AlN, calcium–titanium defect pair (Ca_Al–Ti_Al), charge -1, spin 1/2, about Cs symmetry, nucleus: Al with 4 N at 1.86 to 1.90 Å, 3.12 Å from the atom with the most spin, mean of 2 alike by HSE06 → ²⁷Al quadrupolar coupling constant -2.61 MHz, asymmetry parameter η 0.57, Voronoi spin population of the atom 0.007 electrons, s-orbital spin population in the atom's PAW sphere 0.001 electrons, p-projected spin magnetization within the atom's PAW sphere 0.002 electrons, d-orbital spin population in the atom's PAW sphere 0.001 electrons